DFT results

When the sodium palladium bromide Na2PdBr6 [R-3] is calculated with PET-OMat-S+D3(BJ) (machine-learned potential), the elastic constant C44 is 10.44 GPa and the Poisson's ratio (Hill average) is 0.297. When Cu4In3Sn3 intermetallic [P3m1] is calculated with PET-OMat-S (machine-learned potential), the elastic constant C44 is 26.62 GPa, the Poisson's ratio (Hill average) is 0.355, the longitudinal speed of sound in a polycrystal is 3.506 km/s, the transverse speed of sound in a polycrystal is 1.661 km/s and the elastic Debye temperature is 201.9 K. We ran PET-OMAD-S (machine-learned potential) on HfZr3Ti3Al intermetallic [P3m1] and found that its elastic constant C44 is 34.06 GPa, its Poisson's ratio (Hill average) is 0.392, its longitudinal speed of sound in a polycrystal is 4.391 km/s, its transverse speed of sound in a polycrystal is 1.851 km/s and its elastic Debye temperature is 232.4 K. When the niobium rhodium indium antimonide Nb2Rh2InSb [I-42d] is calculated with PET-OMAD-S (machine-learned potential), the elastic constant C44 is 64.40 GPa, the Poisson's ratio (Hill average) is 0.313, the longitudinal speed of sound in a polycrystal is 5.159 km/s, the transverse speed of sound in a polycrystal is 2.692 km/s and the elastic Debye temperature is 335.3 K. When Ta3Pt3Cu4 intermetallic [P3m1] is calculated with MACE-MPA-0 (machine-learned potential), the elastic constant C44 is 38.66 GPa, the Poisson's ratio (Hill average) is 0.379, the longitudinal speed of sound in a polycrystal is 3.977 km/s, the transverse speed of sound in a polycrystal is 1.758 km/s and the elastic Debye temperature is 238.7 K. We ran PET-OMat-S (machine-learned potential) on SmCoSn [P4/nmm] and found that its elastic constant C44 is 16.74 GPa, its Poisson's ratio (Hill average) is 0.290, its longitudinal speed of sound in a polycrystal is 3.764 km/s, its transverse speed of sound in a polycrystal is 2.046 km/s and its elastic Debye temperature is 240.2 K. We ran SevenNet-0 (machine-learned potential) on Mg3VRh4 intermetallic [R-3m] and found that its elastic constant C44 is 38.81 GPa, its Poisson's ratio (Hill average) is 0.369, its longitudinal speed of sound in a polycrystal is 5.516 km/s, its transverse speed of sound in a polycrystal is 2.514 km/s and its elastic Debye temperature is 343.5 K. When the lanthanum cobalt ruthenium germanide La2Co3RuGe4 [P-4m2] is calculated with PET-OMat-S (machine-learned potential), the elastic constant C44 is 67.63 GPa, the Poisson's ratio (Hill average) is 0.296, the longitudinal speed of sound in a polycrystal is 4.675 km/s, the transverse speed of sound in a polycrystal is 2.517 km/s and the elastic Debye temperature is 320.3 K.